DFT results

Calculations on Co3Y (Cmcm) with r2SCAN yield an avg. Bader charge (Y) of 1.54 e and an avg. Bader charge (Co) of -0.51 e.